First-principles data

ZnNaRbBr₄ (P2₁/m)
functional: r2SCAN with spin–orbit coupling
SOC-induced valence-band spin splitting: 0.00 meV
linear spin-splitting coefficient for holes: 0.00 eV Å
SOC-induced conduction-band spin splitting: 0.00 meV
spin-splitting parameter α of the conduction band: 0.00 eV Å

C₁₄H₁₂BrClN₂O₄ (P2₁)
functional: r2SCAN with spin–orbit coupling
SOC-induced valence-band spin splitting: 21 meV
linear spin-splitting coefficient for holes: 0.20 eV Å
SOC-induced conduction-band spin splitting: 0.00 meV

NbPb₂K₃S₆ (C2/m)
functional: r2SCAN with spin–orbit coupling
SOC-induced valence-band spin splitting: 0.00 meV
linear spin-splitting coefficient for holes: 0.00 eV Å
SOC-induced conduction-band spin splitting: 0.00 meV
spin-splitting parameter α of the conduction band: 0.00 eV Å

ZnSO4 (F-43m)
functional: r2SCAN with spin–orbit coupling
SOC-induced valence-band spin splitting: 0.00 meV
SOC-induced conduction-band spin splitting: 0.00 meV

Al₂ScB₂₈ (P1)
functional: r2SCAN with spin–orbit coupling
SOC-induced valence-band spin splitting: 0.00 meV
SOC-induced conduction-band spin splitting: 0.00 meV

YRb₅O₄ (Pmmn)
functional: r2SCAN with spin–orbit coupling
SOC-induced valence-band spin splitting: 0.00 meV
linear spin-splitting coefficient for holes: 0.00 eV Å
SOC-induced conduction-band spin splitting: 0.00 meV
spin-splitting parameter α of the conduction band: 0.00 eV Å

ZnO (Pnma)
functional: r2SCAN with spin–orbit coupling
SOC-induced valence-band spin splitting: 0.00 meV
linear spin-splitting coefficient for holes: 0.00 eV Å
SOC-induced conduction-band spin splitting: 0.00 meV
spin-splitting parameter α of the conduction band: 0.00 eV Å

RbKAs2S4 (C2)
functional: r2SCAN with spin–orbit coupling
SOC-induced valence-band spin splitting: 1 meV
SOC-induced conduction-band spin splitting: 2 meV

CdTl₃Li₃Br₈ (R3̄m)
functional: r2SCAN with spin–orbit coupling
SOC-induced valence-band spin splitting: 0.00 meV
linear spin-splitting coefficient for holes: 0.00 eV Å
SOC-induced conduction-band spin splitting: 0.00 meV
spin-splitting parameter α of the conduction band: 0.00 eV Å

RbSbB₂O₆ (Cc)
functional: r2SCAN with spin–orbit coupling
SOC-induced valence-band spin splitting: 0.00 meV
SOC-induced conduction-band spin splitting: 0.00 meV

Sn₂LiF₅ (Cc)
functional: r2SCAN with spin–orbit coupling
SOC-induced valence-band spin splitting: 5 meV
SOC-induced conduction-band spin splitting: 37 meV

TlPSe₂S (Immm)
functional: r2SCAN with spin–orbit coupling
SOC-induced valence-band spin splitting: 0.00 meV
linear spin-splitting coefficient for holes: 0.00 eV Å
SOC-induced conduction-band spin splitting: 0.00 meV
spin-splitting parameter α of the conduction band: 0.00 eV Å

InSbO₃ (R3m)
functional: r2SCAN with spin–orbit coupling
SOC-induced valence-band spin splitting: 10 meV
SOC-induced conduction-band spin splitting: 0.00 meV
spin-splitting parameter α of the conduction band: 0.10 eV Å

HfBaNa₂F₈ (P2/m)
functional: r2SCAN with spin–orbit coupling
SOC-induced valence-band spin splitting: 0.00 meV
linear spin-splitting coefficient for holes: 0.00 eV Å
SOC-induced conduction-band spin splitting: 0.00 meV
spin-splitting parameter α of the conduction band: 0.00 eV Å

C₁₄H₁₅NO (Pc)
functional: r2SCAN with spin–orbit coupling
SOC-induced valence-band spin splitting: 0.00 meV
SOC-induced conduction-band spin splitting: 0.00 meV

Ga₄SrO₇ (C2/c)
functional: r2SCAN with spin–orbit coupling
SOC-induced valence-band spin splitting: 0.00 meV
linear spin-splitting coefficient for holes: 0.00 eV Å
SOC-induced conduction-band spin splitting: 0.00 meV
spin-splitting parameter α of the conduction band: 0.00 eV Å

C₁₁H₁₁BrO₂S (P1̄)
functional: r2SCAN with spin–orbit coupling
SOC-induced valence-band spin splitting: 0.00 meV
linear spin-splitting coefficient for holes: 0.00 eV Å
SOC-induced conduction-band spin splitting: 0.00 meV
spin-splitting parameter α of the conduction band: 0.00 eV Å

ordered W₀.₇₅Mo₀.₂₅SeS (P3m1)
functional: r2SCAN with spin–orbit coupling
SOC-induced valence-band spin splitting: 5 meV
SOC-induced conduction-band spin splitting: 3 meV

C₇H₄F₂O₂ (P2₁/c)
functional: r2SCAN with spin–orbit coupling
SOC-induced valence-band spin splitting: 0.00 meV
linear spin-splitting coefficient for holes: 0.00 eV Å
SOC-induced conduction-band spin splitting: 0.00 meV
spin-splitting parameter α of the conduction band: 0.00 eV Å

W₃TeO₁₂ (P1)
functional: r2SCAN with spin–orbit coupling
SOC-induced valence-band spin splitting: 2 meV
SOC-induced conduction-band spin splitting: 27 meV
spin-splitting parameter α of the conduction band: 0.35 eV Å

CdBF₅ (C2/c)
functional: r2SCAN with spin–orbit coupling
SOC-induced valence-band spin splitting: 0.00 meV
linear spin-splitting coefficient for holes: 0.00 eV Å
SOC-induced conduction-band spin splitting: 0.00 meV
spin-splitting parameter α of the conduction band: 0.00 eV Å

HgKCsS₂ (Cmme)
functional: r2SCAN with spin–orbit coupling
SOC-induced valence-band spin splitting: 0.00 meV
linear spin-splitting coefficient for holes: 0.00 eV Å
SOC-induced conduction-band spin splitting: 0.00 meV
spin-splitting parameter α of the conduction band: 0.00 eV Å

SnP₂O₆F₂ (P3̄)
functional: r2SCAN with spin–orbit coupling
SOC-induced valence-band spin splitting: 0.00 meV
linear spin-splitting coefficient for holes: 0.00 eV Å
SOC-induced conduction-band spin splitting: 0.00 meV
spin-splitting parameter α of the conduction band: 0.00 eV Å

HfSc₂Rb₂S₆ (C2/m)
functional: r2SCAN with spin–orbit coupling
SOC-induced valence-band spin splitting: 0.00 meV
linear spin-splitting coefficient for holes: 0.00 eV Å
SOC-induced conduction-band spin splitting: 0.00 meV
spin-splitting parameter α of the conduction band: 0.00 eV Å

AlBeH₅ (C2/c)
functional: r2SCAN with spin–orbit coupling
SOC-induced valence-band spin splitting: 0.00 meV
linear spin-splitting coefficient for holes: 0.00 eV Å
SOC-induced conduction-band spin splitting: 0.00 meV
spin-splitting parameter α of the conduction band: 0.00 eV Å

ordered Cs₀.₄Rb₀.₆Cl (C2/m)
functional: r2SCAN with spin–orbit coupling
SOC-induced valence-band spin splitting: 0.00 meV
linear spin-splitting coefficient for holes: 0.00 eV Å
SOC-induced conduction-band spin splitting: 0.00 meV
spin-splitting parameter α of the conduction band: 0.00 eV Å

Tl2ZnGeSe4 (I-42m)
functional: r2SCAN with spin–orbit coupling
SOC-induced valence-band spin splitting: 0.00 meV
SOC-induced conduction-band spin splitting: 3 meV
spin-splitting parameter α of the conduction band: 0.14 eV Å

Y₂GeSe₄ (Fd3̄m)
functional: r2SCAN with spin–orbit coupling
SOC-induced valence-band spin splitting: 0.00 meV
linear spin-splitting coefficient for holes: 0.00 eV Å
SOC-induced conduction-band spin splitting: 0.00 meV
spin-splitting parameter α of the conduction band: 0.00 eV Å

Sc₂Sr₃O₅Cl₂ (I4/mmm)
functional: r2SCAN with spin–orbit coupling
SOC-induced valence-band spin splitting: 0.00 meV
linear spin-splitting coefficient for holes: 0.00 eV Å
SOC-induced conduction-band spin splitting: 0.00 meV
spin-splitting parameter α of the conduction band: 0.00 eV Å

CeKF₅ (Immm)
functional: r2SCAN with spin–orbit coupling
SOC-induced valence-band spin splitting: 0.00 meV
linear spin-splitting coefficient for holes: 0.00 eV Å
SOC-induced conduction-band spin splitting: 0.00 meV
spin-splitting parameter α of the conduction band: 0.00 eV Å

ReCaLi₃N₃ (R3̄)
functional: r2SCAN with spin–orbit coupling
SOC-induced valence-band spin splitting: 0.00 meV
linear spin-splitting coefficient for holes: 0.00 eV Å
SOC-induced conduction-band spin splitting: 0.00 meV
spin-splitting parameter α of the conduction band: 0.00 eV Å

PbS (P6₃/mmc)
functional: r2SCAN with spin–orbit coupling
SOC-induced valence-band spin splitting: 0.00 meV
linear spin-splitting coefficient for holes: 0.00 eV Å
SOC-induced conduction-band spin splitting: 0.00 meV
spin-splitting parameter α of the conduction band: 0.00 eV Å